Computed values

[r²SCAN] Mg on Hf's site near the interface of monoclinic HfO2(001) on amorphous SiO2, 1.2 Å from interface 2 on the m-HfO2 side, 7-fold O-coordinated site (remark: one site in one model; the same calculation in HSE06 missed its lab check): ε(-1/-2) − E_VBM (monoclinic HfO2) = 1.11 eV